DFT results

Compound, Space group, Case, Method, Remark, Result
LaPdGa, No. 187, -, DFT-HSE06, -, DOS near E_F (about ±0.4 eV) 0.613 states/eV per atom
(111) Pd surface, -, 13.4 Å thick, DFT (LDA), -, DOS near E_F (about ±0.2 eV) 2.379 states/eV per atom
Bi2Pd, No. 225, "Mg_Bi defect, on 1 of 16 sublattice sites", DFT-r2SCAN, doubtful, ΔE_sub -0.51 eV
In7AlAs5Sb3, No. 6, "neutral In_i defect, 32 atoms/cell", DFT-r2SCAN, -, greatest distance moved by any host atom 0.195 angstrom
HgZn3Se4, Pmn21, "Cd substituting for Zn (site 2 of 2), 16.7% Cd", DFT-HSE06, -, computed width of the largest electronic gap close to E_F 1.501 eV; computed E_LUMO − E_HOMO 1.501 eV
Pd5SnGe, No. 123, "neutral Sn_Pd defect (12-fold site), 28 atoms per supercell, pure elements as reference", DFT-r2SCAN, -, energy of formation 1.74 eV
ZrMoAl6, No. 123, "Hf_Zr defect, on 1 of 4 sublattice sites", PET-OMAD-S (machine-learned potential), -, ΔE_sub 0.36 eV
(10-10) KCrS2 surface, No. 164, 9.3 Å thick, DFT-HSE06, -, computed band gap 1.76 eV
MnAlB, C2/m, "(010) surface, 5.8 Å film", DFT-r2SCAN, -, magnetization M 0.66 μ_B/atom
Ca2LaYAg2Te6, No. 12, -, DFT-r2SCAN, -, E_f -1.38 eV atom⁻¹
CdSn7O8, No. 25, "nanosheet, 2 monolayers", DFT (LDA), doubtful, CBM depth below vacuum 4.27 eV
La3Zn2, No. 139, -, r2SCAN+SOC, doubtful: it includes the strain energy of another functional's geometry, E_f -0.27 eV atom⁻¹
(0001) D019 MoCo3 surface, -, 4.0 Å thick, WC, -, DOS near E_F (about ±0.2 eV) 1.266 states/eV per atom; spin polarization near the Fermi level -51.39 %; max. atomic spin moment m_s 0.808 Bohr magnetons
Ti3InS6, No. 148, "Al_In defect, on 1 of 4 sublattice sites", DFT-r2SCAN, -, lattice parameter along the a axis 5.940 angstrom; lattice constant c 19.26 angstrom; avg. dopant–NN distance (6 neighbors) 2.506 angstrom; relative change in mean atomic volume -15.63 %
Sr2MgIr4Ge3, No. 115, "neutral V_Ge defect (5-fold site), 30 atoms per supercell, pure elements as reference", DFT-r2SCAN, -, energy of formation 3.68 eV
Y2PtAl, No. 123, -, DFT-r2SCAN, -, E_f -0.88 eV atom⁻¹